DFT results

compound  symmetry  system  theory  remark  result
In6AsSb5  P4mm  Cd substituting for In (next to 2 In and 8 Sb), 1 in 12  DFT (r2SCAN)  doubtful: the result may have an error that comes from the set-up or the analysis  avg. dopant–NN distance (10 neighbors) 3.326 angstrom
AuAg4CuSn4  Pm  Pb substituting for Sn (next to 4 Ag, 1 Au, 2 Cu and 3 Sn), 25% Pb  DFT (PBEsol)  -  avg. dopant–NN distance (10 neighbors) 3.126 angstrom; ΔV_atom/V_atom 1.608 %